Simulation summary

Calculations on the reaction Si-C + HCl → Si-Cl + H-C of one molecule with one Si-C bond in amorphous silicon oxycarbide with 9% C and no H (modelled as Si42C10O64) (at one 1.89 Å bond picked as typical, with the attacked Si bonded to 2 O and 2 C, and the leaving C to 4 Si at angles of 82°, 112° and 120° to the bond, in the product) with r²SCAN+rVV10 (remark: the glass is a bond-switching model) yield an internuclear distance r between the attacked silicon and the leaving carbon of 2.96 Å, a distance between the attacked Si and the Cl of the molecule of 2.10 Å, a Cl–H distance (Cl from the molecule, H the transferred atom) of 2.61 Å and an interatomic distance between the departing C and the migrating H of 1.10 Å.